Calculated properties

With PET-OMat-S (machine-learned potential), we obtain for GeSi₃O₈ (#143) (+1% biaxial strain in the (10-10) plane) a volume of 17 Å³ per atom. With SevenNet-0+D3(BJ) (machine-learned potential), we obtain for ScGaO₃ (#12) a volume of 12 Å³ per atom. Calculations on Sn₂SeO₃ (#166) with SevenNet-l3i5 (machine-learned potential) yield a volume of 18 Å³ per atom. With PBEsol, we obtain for CrMoC₂ (#164) a volume of 9 Å³ per atom.